First-principles data

DD-PBE0 on HSE06 geometries predicts that Si on Hf's site next to interstitial N in monoclinic HfO2 in P21/c (charge +2, spin 1/2, about C1 symmetry, nucleus: Hf with 7 O at 2.01 to 2.31 Å, 3.18 Å from the atom with the most spin) has a net spin on the atom (in its Voronoi cell) of 0.012 electrons.
r2SCAN on HSE06 geometries predicts that Pd on the Si site in 4H-SiC (4H polytype, charge 0, spin 1, on the hexagonal site of Si, about Cs symmetry, nucleus: C with 3 Si at 1.85 Å and 1 Pd at 2.08 Å, 2.08 Å from the atom with the most spin) (remark: the ground state is unsure) has a net spin on the atom (in its Voronoi cell) of 0.327 electrons.